r²SCAN predicts that Zn11Rb8GeS16 in #5 has an incompressibility of 31 GPa.